Computed values

Ga$_2$Zr$_2$Ti (P4/mbm)
functional: PBEsol
elastic stiffness coefficient c$_{13}$: 90.79 GPa
elastic stiffness coefficient c$_{33}$: 172.9 GPa
elastic stiffness coefficient c$_{44}$: 106.6 GPa
maximum zone-centre phonon frequency ω$_{max}$ of the modelled cell: 271.1 cm⁻¹
max. atomic spin moment m$_s$: 0.637 Bohr magnetons
Poisson's ratio (Voigt–Reuss–Hill average): 0.240

SrCa5V4O14 (Amm2)
functional: PBEsol
density of states within about 0.4 eV of the Fermi energy: 0.286 states/eV per atom

TaY$_4$N$_5$ (I4), (110) face, 21.1 Å film
functional: HSE06
density of states within about 0.2 eV of the Fermi energy: 0.278 states/eV per atom

Au9Sn (C2/m), (100) surface, 4.7 Å film
functional: HSE06
theoretical electronic band gap: 0.00 eV